DFT (r2SCAN) predicts that a defect pair of an interstitial H atom and substitutional Ti on the Hf site (Hᵢ–Ti_Hf) in hafnon (HfSiO₄) (ground-state configuration in each charge state) (remark: the supercell may bias an open shell's anisotropy; not checked against measurements) has a slope of the defect formation energy versus biaxial strain in the (001) plane (tensile positive) for charge state 0 of -17 meV/%, a lowest slope of formation energy vs. tensile strain among defect orientations, uniaxial stress along [100], charge 0 of -31 meV/% and a dE_f/dε for uniaxial stress ∥ [100] (ε > 0 in tension, q = 0, max. over orientations) of 15 meV/%.

DFT (r2SCAN) gives a defect pair of substitutional Li on the Ga site and substitutional Be on the Ga site (Li_Ga–Be_Ga) in β-Ga₂O₃ (ground-state configuration in each charge state) (remark: the supercell may bias an open shell's anisotropy; not checked against measurements) a slope of the defect formation energy versus biaxial strain in the (001) plane (tensile positive) for charge state 0 of -154 meV/% and a strain derivative of the defect formation energy under uniaxial tension along [100], charge state 0 of -140 meV/%.

DD-r2SCAN predicts that a defect pair of an interstitial H atom and substitutional Mg on the Al site (Hᵢ–Mg_Al) in rhombohedral LaAlO₃ (ground-state configuration in each charge state) (remark: rough, as the host's stress is far from linear; the supercell may bias an open shell's anisotropy; not checked against measurements) has a linear strain dependence of the formation energy under in-plane biaxial tension on (001), defect charge +1, Fermi level pinned at the valence band edge of -304 meV/%, a minimum ∂E_form/∂ε over orientations, uniaxial tension along [100] with lateral relaxation, charge state +1, Fermi level at Ev of -92 meV/% and a formation energy change per unit tensile strain under [100] uniaxial stress, highest value over orientations, q = +1, EF at the valence band maximum of -35 meV/%.

DFT (r2SCAN) predicts that Y on Al's site next to Y on Al's site in α-Al2O3 (space group R-3c) (in its lowest form at each charge) (remark: the supercell may bias an open shell's anisotropy; not checked against measurements) has a linear strain dependence of the formation energy under in-plane biaxial tension on (001), defect charge +1, Fermi level pinned at the valence band edge of -776 meV/%, a minimum ∂E_form/∂ε over orientations, uniaxial tension along [100] with lateral relaxation, charge state +1, Fermi level at Ev of -300 meV/% and a formation energy change per unit tensile strain under [100] uniaxial stress, highest value over orientations, q = +1, EF at the valence band maximum of -257 meV/%.

HSEsol predicts that a defect pair of substitutional Y on the Hf site and substitutional Nb on the Hf site (Y_Hf–Nb_Hf) in m-HfO₂ (ground-state configuration in each charge state) (remark: the supercell may bias an open shell's anisotropy; not checked against measurements) has a linear strain dependence of the formation energy under in-plane biaxial tension on (001), defect charge -1, Fermi level pinned at the valence band edge of -115 meV/% and a strain sensitivity of the charged-state formation energy at the VBM, q = -1, uniaxial tensile stress along [100], signed per unit tensile strain of -82 meV/%.

DFT (r2SCAN) gives substitutional Mo on the Sn site (Mo_Sn) in tetragonal rutile SnO₂ (ground-state configuration in each charge state) (remark: the supercell may bias an open shell's anisotropy; not checked against measurements) a linear strain dependence of the formation energy under in-plane biaxial tension on (001), defect charge +1, Fermi level pinned at the valence band edge of 88 meV/% and a strain sensitivity of the charged-state formation energy at the VBM, q = +1, uniaxial tensile stress along [100], signed per unit tensile strain of 18 meV/%.

hybrid DFT (HSE06) predicts that a defect pair of substitutional S on the O site and substitutional Mg on the Si site (S_O–Mg_Si) in α-quartz SiO₂ (ground-state configuration in each charge state) (remark: the supercell may bias an open shell's anisotropy; not checked against measurements) has a linear strain dependence of the formation energy under in-plane biaxial tension on (001), defect charge -1, Fermi level pinned at the valence band edge of -123 meV/%, a minimum ∂E_form/∂ε over orientations, uniaxial tension along [100] with lateral relaxation, charge state -1, Fermi level at Ev of -98 meV/% and a formation energy change per unit tensile strain under [100] uniaxial stress, highest value over orientations, q = -1, EF at the valence band maximum of 3 meV/%.

hybrid DFT (HSE06) predicts that Hf on Si's site next to Hf on Si's site in beta-Si3N4 (space group P63/m) (in its lowest form at each charge) (remark: the supercell may bias an open shell's anisotropy; not checked against measurements) has a linear strain dependence of the formation energy under in-plane biaxial tension on (001), defect charge -1, Fermi level pinned at the valence band edge of -463 meV/%, a minimum ∂E_form/∂ε over orientations, uniaxial tension along [100] with lateral relaxation, charge state -1, Fermi level at Ev of -174 meV/% and a formation energy change per unit tensile strain under [100] uniaxial stress, highest value over orientations, q = -1, EF at the valence band maximum of -56 meV/%.

DFT (r2SCAN) predicts that Al on Si's site next to a vacancy of O in ZrSiO4 (space group I41/amd) (in its lowest form at each charge) (remark: the supercell may bias an open shell's anisotropy; not checked against measurements) has a slope of the defect formation energy versus biaxial strain in the (001) plane (tensile positive) for charge state 0 of 5 meV/%, a lowest slope of formation energy vs. tensile strain among defect orientations, uniaxial stress along [100], charge 0 of -2 meV/% and a dE_f/dε for uniaxial stress ∥ [100] (ε > 0 in tension, q = 0, max. over orientations) of 7 meV/%.

DD-r2SCAN predicts that a defect pair of substitutional Si on the In site and substitutional N on the O site (Si_In–N_O) in cubic In₂O₃ (ground-state configuration in each charge state) (remark: the supercell may bias an open shell's anisotropy; not checked against measurements) has a (dE_f/dε_∥)_min over orientations, (001) biaxial strain, tension positive, q = +3, EF = E_VBM of -68 meV/%, a (dE_f/dε_∥)_max over orientations, (001) biaxial strain, tension positive, q = +3, EF = E_VBM of 121 meV/%, a minimum ∂E_form/∂ε over orientations, uniaxial tension along [110] with lateral relaxation, charge state +3, Fermi level at Ev of -67 meV/% and a formation energy change per unit tensile strain under [110] uniaxial stress, highest value over orientations, q = +3, EF at the valence band maximum of 74 meV/%.

HSEsol predicts that Na on Cu's site next to interstitial H in Cu2O (space group Pn-3m) (in its lowest form at each charge) (remark: the supercell may bias an open shell's anisotropy; not checked against measurements) has a (dE_f/dε_∥)_min over orientations, (001) biaxial strain, tension positive, q = 0 of -34 meV/%, a maximum dE_f/dε over defect orientations for biaxial tensile strain in the (001) plane, charge state 0 of 9 meV/%, a lowest slope of formation energy vs. tensile strain among defect orientations, uniaxial stress along [110], charge 0 of -20 meV/% and a dE_f/dε for uniaxial stress ∥ [110] (ε > 0 in tension, q = 0, max. over orientations) of 18 meV/%.

DD-r2SCAN gives Nb on Zr's site next to Si on Zr's site in monoclinic ZrO2 (space group P21/c) (in its lowest form at each charge) (remark: the supercell may bias an open shell's anisotropy; not checked against measurements) a linear strain dependence of the formation energy under in-plane biaxial tension on (001), defect charge -1, Fermi level pinned at the valence band edge of 67 meV/% and a strain sensitivity of the charged-state formation energy at the VBM, q = -1, uniaxial tensile stress along [100], signed per unit tensile strain of -93 meV/%.

DD-r2SCAN gives a defect pair of substitutional Zr on the Y site and substitutional Ge on the Y site (Zr_Y–Ge_Y) in cubic Y₂O₃ (ground-state configuration in each charge state) (remark: the supercell may bias an open shell's anisotropy; not checked against measurements) a (dE_f/dε_∥)_min over orientations, (001) biaxial strain, tension positive, q = -1, EF = E_VBM of -76 meV/%, a (dE_f/dε_∥)_max over orientations, (001) biaxial strain, tension positive, q = -1, EF = E_VBM of 53 meV/%, a minimum ∂E_form/∂ε over orientations, uniaxial tension along [110] with lateral relaxation, charge state -1, Fermi level at Ev of -56 meV/% and a formation energy change per unit tensile strain under [110] uniaxial stress, highest value over orientations, q = -1, EF at the valence band maximum of 69 meV/%.

HSEsol predicts that a defect pair of an O-on-N antisite and substitutional Al on the Si site (O_N–Al_Si) in Si₂N₂O (space group Cmc2₁) (ground-state configuration in each charge state) (remark: the supercell may bias an open shell's anisotropy; not checked against measurements) has a linear strain dependence of the formation energy under in-plane biaxial tension on (001), defect charge +1, Fermi level pinned at the valence band edge of -7 meV/% and a strain sensitivity of the charged-state formation energy at the VBM, q = +1, uniaxial tensile stress along [100], signed per unit tensile strain of -20 meV/%.

hybrid DFT (HSE06) predicts that a defect pair of substitutional W on the Hf site and substitutional Ga on the Hf site (W_Hf–Ga_Hf) in ordered Hf₀.₅Zr₀.₅O₂ (space group Pc) (atomically ordered alloy, global-minimum geometry for each charge state q) (remark: the supercell may bias an open shell's anisotropy; not checked against measurements) has a slope of the defect formation energy versus biaxial strain in the (001) plane (tensile positive) for charge state 0 of 75 meV/% and a strain derivative of the defect formation energy under uniaxial tension along [100], charge state 0 of -5 meV/%.

DFT (r2SCAN) predicts that O on F's site next to O on F's site in CaF2 (space group Fm-3m) (in its lowest form at each charge) (remark: the supercell may bias an open shell's anisotropy; not checked against measurements) has a (dE_f/dε_∥)_min over orientations, (001) biaxial strain, tension positive, q = +2, EF = E_VBM of -124 meV/%, a (dE_f/dε_∥)_max over orientations, (001) biaxial strain, tension positive, q = +2, EF = E_VBM of -112 meV/%, a minimum ∂E_form/∂ε over orientations, uniaxial tension along [110] with lateral relaxation, charge state +2, Fermi level at Ev of -78 meV/% and a formation energy change per unit tensile strain under [110] uniaxial stress, highest value over orientations, q = +2, EF at the valence band maximum of 12 meV/%.

DFT (r2SCAN) predicts that a defect pair of substitutional Ti on the Mg site and substitutional F on the O site (Ti_Mg–F_O) in periclase (MgO) (ground-state configuration in each charge state) (remark: the pair may not be bound; the supercell may bias an open shell's anisotropy; not checked against measurements) has a (dE_f/dε_∥)_min over orientations, (001) biaxial strain, tension positive, q = +2, EF = E_VBM of -110 meV/%, a (dE_f/dε_∥)_max over orientations, (001) biaxial strain, tension positive, q = +2, EF = E_VBM of -78 meV/%, a minimum ∂E_form/∂ε over orientations, uniaxial tension along [110] with lateral relaxation, charge state +2, Fermi level at Ev of -52 meV/% and a formation energy change per unit tensile strain under [110] uniaxial stress, highest value over orientations, q = +2, EF at the valence band maximum of -37 meV/%.

DD-r2SCAN gives substitutional vanadium on the Ge site in rutile GeO₂ (ground-state configuration in each charge state) (remark: the supercell may bias an open shell's anisotropy; not checked against measurements) a linear strain dependence of the formation energy under in-plane biaxial tension on (001), defect charge -1, Fermi level pinned at the valence band edge of -74 meV/% and a strain sensitivity of the charged-state formation energy at the VBM, q = -1, uniaxial tensile stress along [100], signed per unit tensile strain of -19 meV/%.

DFT (r2SCAN) gives Hf on La's site next to N on O's site in hexagonal La2O3 (space group P-3m1) (in its lowest form at each charge) (remark: the supercell may bias an open shell's anisotropy; not checked against measurements) a linear strain dependence of the formation energy under in-plane biaxial tension on (001), defect charge -1, Fermi level pinned at the valence band edge of -19 meV/%, a minimum ∂E_form/∂ε over orientations, uniaxial tension along [100] with lateral relaxation, charge state -1, Fermi level at Ev of -65 meV/% and a formation energy change per unit tensile strain under [100] uniaxial stress, highest value over orientations, q = -1, EF at the valence band maximum of 27 meV/%.